mBEEF gives arsenic monosulfide (P6_3mc) (remark: doubtful) an electronic DOS in a window of about ±0.2 eV centered on the Fermi energy of 0.835 states/eV per atom.
DFT-PBEsol predicts that HfZr2PtAu2Al3 (Amm2) (biaxially strained by -1.5% in the (001) plane) has an electronic DOS in a window of about ±0.2 eV centered on the Fermi energy of 0.369 states/eV per atom, a strain energy Es of 6.909 meV/atom and a mean in-plane stress (negative in compression) of -3.994 GPa.
rev-vdW-DF2 gives 1T-tantalum disulfide an electronic DOS in a window of about ±0.2 eV centered on the Fermi energy of 0.497 states/eV per atom and a Fermi-surface average of vF of 5.283 10⁵ m/s.
DFT-HSE06 predicts that Fe7Ni2 (P-3m1) has an electronic DOS in a window of about ±0.2 eV centered on the Fermi energy of 0.293 states/eV per atom, a spin polarisation of the electronic states near the Fermi level of -16.92 % and a max. atomic spin moment ms of 3.238 μ_B.